crystal; symmetry; case; method; remark; isotropic ¹⁷⁷Hf hyperfine coupling a [MHz]; axial ¹⁷⁷Hf hyperfine coupling b (A∥ = a + 2b) [MHz]
HfO2; Pca21; Sc on Hf's site next to interstitial H, charge -1, spin 1/2, about C1 symmetry, nucleus: Hf with 7 O at 2.05 to 2.22 Å, 4.68 Å from the atom with the most spin; r2SCAN on HSE06 geometries; "hardly checked against measurements for such a metal; this charge is never the stable one; the electron may be partly the host's own; the orbital term is left out, and may be large; the isotropic part lacks core polarization"; 30.1; 0.79